Calculated properties

| Compound | Symmetry | System | Method | Reductive stability limit versus sodium metal [V] | Gravimetric sodium storage capacity in the initial reduction step [mAh/g] |
|---|---|---|---|---|---|
| Tl<sub>2</sub>NbV<sub>5</sub>O<sub>16</sub> | P2<sub>1</sub>/m | metal: Na | DFT-r2SCAN | 3.01 | 32 |